Calculated properties

[r2SCAN+rVV10] monoclinic indium selenide (In3Se4) [No. 12]: net magnetic moment μ = 0.00 μ_B/atom
[r2SCAN] zincblende InN: enthalpy of formation = -0.09 eV atom⁻¹; vs lab value: InN (P63mc): formation enthalpy = -4.8 kcal/mol (298 K)
[r2SCAN] hexagonal intermetallic ZrNbNi6 [No. 187], (0001) facet: DFT-r2SCAN CO adsorption energy = -1.887 eV
[r2SCAN] tetragonal intermetallic Nb7W [No. 139]: ρ = 9.78 g/cm³, signed distance to the hull of all other phases (positive above) = 7 meV atom⁻¹, cohesive energy E_c = 6.63 eV atom⁻¹, N(E_F) = 1.21 per eV per atom
[r2SCAN] chalcopyrite AgGaTe2, (110) facet (remark: on (110), C next to Ga, H to Ga and Te): r2SCAN activation energy for dissociation of adsorbed CH4 = 1.95 eV, activation barrier E_a for dissociative adsorption of CH4(g) calculated with the r2SCAN functional = 1.873 eV, transition-state energy E_TS for dissociative adsorption of CH4 (r²SCAN) = 1.87 eV
[r2SCAN] tetragonal intermetallic Sc16CrAl47 [No. 139], (101) facet: surface energy γ = 1.38 J/m2
[RPBE] rhombohedral intermetallic Fe3Co2 [No. 166], (01-15) facet: adsorption energy of atomic oxygen at the GGA-RPBE level = -0.392 eV
[r2SCAN] Th3Ni3As4 [I-43d]: shear modulus G = 72 GPa, elastic modulus = 181 GPa